## HfCuPd₃Zn (space group R3m), with the lattice vectors of HfMn₃CuZn
GGA-PBEsol results
DOS near E_F (about ±0.2 eV): 0.464 states/eV per atom

## Pt₅Pb (space group Cmmm)
HSE results
atomic volume: 16.4 Å3/atom

## GeAs₄STe₆ (space group P3̄m1)
rVV10 results
ΔH_f: -0.04 eV atom⁻¹

## Hf3Zr (space group Cmmm)
GGA-PBEsol results
Poisson's ratio (Hill): 0.323
aggregate compressional wave velocity V_P: 3.670 km/s
transverse wave speed c_T in a polycrystalline solid: 1.876 km/s
Debye temperature derived from elastic moduli: 224.3 K

## AlGe₃C₃N (space group Pm)
HISS results
hole effective mass (harmonic mean over directions): 0.443 m₀
VRH shear modulus G: 163.5 GPa
Young's modulus (Voigt–Reuss–Hill average): 390.0 GPa
maximum zone-centre phonon frequency ω_max of the modelled cell: 838.9 1/cm
Poisson's ratio (Hill): 0.193
Vickers hardness predicted by an empirical model: 24.69 GPa

## Ag₂HgSnS₄ (space group I4̄2m)
PET-MAD-S 1.6 (machine-learned potential) results
remark: without LO-TO splitting
highest-frequency Γ mode without LO–TO splitting: 320 1/cm

## LaRh₂B₂O (space group I4/mmm)
PET-MAD-S 1.6 (machine-learned potential) results
atomic volume: 12.6 Å3/atom

## B3 magnesium monoxide
GGA-PBEsol results
ρ_calc: 2.798 g/cm³
mean nearest-neighbour distance: 1.981 angstrom
a-axis lattice constant: 4.574 angstrom
average nearest-neighbor distance at the 4-coordinate Mg site: 1.981 angstrom
experiment: MgO (Fm-3m): density = 3.58 g/cm³ (Irtran 5)

## AlB₄N₅ (space group I4̄m2), -1% [110] uniaxial strain
r²SCAN results
frequency of the lowest Γ-point optical mode (negative values denote imaginary frequencies): 254.2 1/cm
lattice thermal conductivity (κ_xx + κ_yy + κ_zz)/3 at room temperature: 250.3 W/m-K
lattice contribution to the thermal conductivity normal to the c axis at room temperature: 306.9 W/m-K
average κ_L at room temperature (isotopically pure): 293.9 W/m-K

## BaSrAuP (space group F-43m)
LDA results
atomic volume: 26.6 Å3/atom

## Pd₅AgTe (space group P4/mmm)
LDA results
ΔH_f: -0.16 eV atom⁻¹

## LuSc₃Zn₂In₂ (space group I4mm)
PET-OMAD-S (machine-learned potential) results
bulk modulus B: 72 GPa

## NiAuTe (space group F4̄3m), with the lattice vectors of NiCuTe
r2SCAN+rVV10 results
net magnetic moment μ: 0.00 μ_B/atom

## YNb₂Ge₂ (space group I4/mmm)
PET-OMat-S (machine-learned potential) results
remark: without LO-TO splitting
highest-frequency Γ mode without LO–TO splitting: 269 1/cm

## MgSbO₂F (space group P2₁/m), +1% [001] uniaxial strain
vdW-DF results
energy relative to the unstrained structure: 0.262 meV/atom
uniaxial stress (+ tensile, − compressive): 0.503 GPa

## Ag2CuAl4 (space group P4/mmm)
OFR2 results
DOS near E_F (about ±0.2 eV): 0.281 states/eV per atom

## W₃NbC₄ (space group Cmm2)
PET-MAD-S 1.6 (machine-learned potential) results
frequency of the lowest Γ-point optical mode (negative values denote imaginary frequencies): 166.2 1/cm

## TiFeO₃ (space group R3c)
GGA-PBEsol results
DOS near E_F (about ±0.2 eV): 0.713 states/eV per atom
maximum site-projected spin moment: 3.222 Bohr magnetons
experiment: TiFeO3 (ilmenite, R-3): ordered moment = 4 μB (for Fe)

## hcp lutecium
rev-vdW-DF2 results
DOS near E_F (about ±0.2 eV): 1.658 states/eV per atom
mean Fermi speed: 2.999 10⁵ m/s

## SrLa2Se4 (space group Fd-3m)
GGA-PBEsol results
frequency of the lowest Γ-point optical mode (negative values denote imaginary frequencies): 30.88 1/cm
average high-frequency dielectric constant: 5.455
polarization-averaged long-wavelength refractive index: 2.336
n_e − n_o: 0.000

## CdPb3Sn2Se4Te2 (space group C2)
HSE12s results
remark: doubtful: the cell and its end members may not have kept one structure
ΔE_mix vs. Immm Pb₂SnSe₂Te and Immm Cd₂SnSe₂Te: 3.626 meV/atom

## Pd2P (space group Fm-3m), on the lattice of Cu2P
PET-OMat-S (machine-learned potential) results
frequency of the lowest Γ-point optical mode (negative values denote imaginary frequencies): 216.6 1/cm

## CsRbZn₂I₆ (space group Cm)
SevenNet-l3i5 (machine-learned potential) results
atomic volume: 50.1 Å3/atom

## TaWMoN₃ (space group R3)
GGA-PBEsol results
ΔH_f: -0.72 eV atom⁻¹